Simulation summary

the gas-phase dissociative electron attachment e⁻ + Ru(vtms)(CO)4 → Ru(CO)4⁻ + SiMe3(vinyl) (vtms: vinyltrimethylsilane) was studied in B2GP-PLYP-D3(BJ)//ωB97X-D3(BJ) (remark: not checked against measurements), where its thermodynamic energy threshold E_thr at 0 K equals -0.58 eV.
Within r2SCAN-D4//ωB97X-D3(BJ), the gas-phase dissociative electron attachment e⁻ + SbCl2(NEtMe) → SbCl(NEtMe)⁻ + Cl (remark: not checked against measurements) is found to have a thermodynamic energy threshold E_thr at 0 K of 2.08 eV.